{"compound": "monoclinic ZrO2", "space_group": "P21/c", "system": "Cl on O's site next to Y on Zr's site, charge -1, spin 1/2, on the O site with 3 Zr at a mean 2.09 Å, about C1 symmetry, nucleus: Zr with 7 O at 2.06 to 2.29 Å, 5.56 Å from the atom with the most spin", "method": "HSE06", "net spin on the atom (in its Voronoi cell) [electrons]": 0.004, "net s spin on the atom (in its PAW sphere) [electrons]": 0.001, "net d spin on the atom (in its PAW sphere) [electrons]": 0.003}
{"compound": "3C-carborundum", "system": "(Al(Si)–B(Si)) defect complex, 3C polytype, charge -1, spin 1/2, about Cs symmetry, nucleus: Si with 4 C at 1.88 to 1.90 Å, 1.89 Å from the atom with the most spin, mean of 2 alike", "method": "DD-PBE0 on HSE06 geometries", "net spin on the atom (in its Voronoi cell) [electrons]": 0.006}
{"compound": "wurtzite aluminium nitride", "space_group": "P6₃mc", "system": "(Hf(Al)–S(N)) defect complex, charge +1, spin 1/2, about Cs symmetry, nucleus: Hf with 4 N at 2.03 to 2.40 Å and 1 S at 2.41 Å, part of the defect and with the most spin", "method": "DD-PBE0 on HSE06 geometries", "net spin on the atom (in its Voronoi cell) [electrons]": 0.506}
{"compound": "diamond cubic elemental silicon", "space_group": "Fd3̄m", "system": "Bi(Si) center, charge 0, spin 1/2, about Td symmetry, nucleus: Si with 4 Si at 2.36 Å, 6.67 Å from the atom with the most spin, mean of 4 alike", "method": "DD-PBE0 on HSE06 geometries", "remark": "the cell is far too small for this state", "net spin on the atom (in its Voronoi cell) [electrons]": 0.004}
{"compound": "β-gallium sesquioxide", "system": "(Cl(O)–Li(Ga)) defect complex, charge 0, spin 1/2, on the Ga site with 4 O at a mean 1.84 Å and the O site with 3 Ga at a mean 1.91 Å, about C1 symmetry, nucleus: Ga with 4 O at 1.83 to 1.86 Å, 3.22 Å from the atom with the most spin", "method": "HSE06", "net spin on the atom (in its Voronoi cell) [electrons]": -0.003, "net s spin on the atom (in its PAW sphere) [electrons]": -0.001, "net p spin on the atom (in its PAW sphere) [electrons]": -0.002, "net d spin on the atom (in its PAW sphere) [electrons]": 0.001}
{"compound": "polar orthorhombic hafnium(IV) oxide", "space_group": "Pca2₁", "system": "Ta(Hf) center, charge -1, spin 1, about C1 symmetry, nucleus: Hf with 7 O at 2.05 to 2.26 Å, 3.51 Å from the atom with the most spin", "method": "HSE06", "remark": "the electron may be partly the host's own", "net spin on the atom (in its Voronoi cell) [electrons]": 0.007, "net d spin on the atom (in its PAW sphere) [electrons]": 0.005}
{"compound": "HfZrO4", "space_group": "Pc", "system": "Al on Zr's site next to Ti on Hf's site, polar orthorhombic phase, Hf and Zr in alternate (001) planes, charge 0, spin 1/2, about C1 symmetry, nucleus: Hf with 7 O at 2.00 to 2.31 Å, 2.31 Å from the atom with the most spin", "method": "DD-PBE0 on HSE06 geometries", "remark": "a lower, rearranged state exists", "net spin on the atom (in its Voronoi cell) [electrons]": -0.008}
{"compound": "zinc-blende GaAs", "space_group": "F-43m", "system": "B on Ga's site next to a vacancy of Ga, charge 0, spin 3/2, about Cs symmetry, nucleus: As with 3 Ga at 2.45 to 2.46 Å, 4.33 Å from the atom with the most spin", "method": "PBEsol on HSE06 geometries", "remark": "the ground state is unsure; not a gapped ground state in this method", "net spin on the atom (in its Voronoi cell) [electrons]": 0.450}